With DFT-PBE, we obtain for NaZr4S8 [P-3m1] (no spin) a ΔH_f of -1.58 eV per atom.
With DFT-PBE, we obtain for BaHgSn [P63/mmc] a ΔH_f of -0.60 eV per atom.
With DFT (r2SCAN), we obtain for Dion–Jacobson layered perovskite Nb₂LaCsO₇ a ΔH_f of -3.11 eV per atom.
Calculations on BeMgLaH₇ [No. 76] with DFT (r2SCAN) yield a ΔH_f of -0.33 eV per atom.
Calculations on Ba₂Ge [No. 189] with r2SCAN+rVV10 yield a ΔH_f of -0.63 eV per atom.
Calculations on Nb₃InO₆ [No. 71] with DFT (r2SCAN) yield a ΔH_f of -2.39 eV per atom.
Calculations on Ce8Re13B12 [R-3m] with DFT (r2SCAN) yield a ΔH_f of -0.42 eV per atom.
Calculations on VEu₂O₄ [No. 139] with DFT-PBE yield a ΔH_f of -2.82 eV per atom.
Calculations on BeCuP [No. 216] with HSEsol yield a ΔH_f of -0.20 eV per atom.
Calculations on V₃NbO₆ [No. 155] with r2SCAN+U yield a ΔH_f of -2.57 eV per atom.
With DFT (r2SCAN), we obtain for CrInFe₂Se₆ [No. 12] a ΔH_f of -0.50 eV per atom.
With DFT-PBE, we obtain for AlZnLa₂I [No. 186] a ΔH_f of -0.74 eV per atom.
With DFT (r2SCAN), we obtain for BaCd2Ge2 [I4/mmm] a ΔH_f of -0.42 eV per atom.
Calculations on SrCoGeO4 [Cc] with r2SCAN+U yield a ΔH_f of -2.19 eV per atom.
With r2SCAN+rVV10, we obtain for CuBaSeF [No. 129] a ΔH_f of -2.28 eV per atom.
Calculations on LiBe6 [P-6m2] with DFT (r2SCAN) yield a ΔH_f of 0.07 eV per atom.
With DFT (r2SCAN), we obtain for YbB₆ [No. 221] a ΔH_f of -0.49 eV per atom.
Calculations on AuCeGe [No. 186] with DFT (r2SCAN) yield a ΔH_f of -0.91 eV per atom.
Calculations on VF2 [Pbcn] with r2SCAN+U yield a ΔH_f of -2.99 eV per atom.
Calculations on Cs3RbO2 [R3m] with hybrid DFT (HSE06) yield a ΔH_f of -0.89 eV per atom.
With DFT-PBE, we obtain for MnOCl [Pmmn] a ΔH_f of -1.34 eV per atom.
With DFT-PBE, we obtain for Bi₄Pd₃Th₃ [No. 220] a ΔH_f of -0.83 eV per atom.
Calculations on Ca2AlCrO5 [Ima2] with r2SCAN+U yield a ΔH_f of -3.11 eV per atom.
With DFT (r2SCAN), we obtain for NaPO₃ [No. 155] a ΔH_f of -2.33 eV per atom. Experiment gives NaPO3 (rhomb) a formation enthalpy of -1220.1 kJ/mol, or -2.5291 eV/atom (298 K).
With DFT (r2SCAN), we obtain for Cs2CuMnCl6 [C2/m] a ΔH_f of -1.68 eV per atom.
Calculations on Au₂RbBr₇ [No. 5] with r2SCAN+rVV10 yield a ΔH_f of -0.52 eV per atom.
Calculations on CuLuPbSe₃ [No. 63] with r2SCAN+rVV10 yield a ΔH_f of -1.15 eV per atom.
Calculations on ordered Mg₀.₅Hg₀.₅ [No. 194] with DFT (r2SCAN) yield a ΔH_f of -0.17 eV per atom. As measured, MgHg (Pm-3m) has a formation enthalpy of -56.3 kJ/mol (298 K, Knudsen effusion mass spectrometry).
With DFT-PBEsol, we obtain for Pt2AcO4 [I41/a] a ΔH_f of -1.63 eV per atom.
Calculations on Zn₂AuMn [No. 225] with DFT (r2SCAN) yield a ΔH_f of -0.19 eV per atom.
With r2SCAN+rVV10, we obtain for BiLi₂NaS₃ [No. 156] a ΔH_f of -1.08 eV per atom.
With DFT (r2SCAN), we obtain for MnLi₄OCl₄ [No. 156] a ΔH_f of -2.00 eV per atom.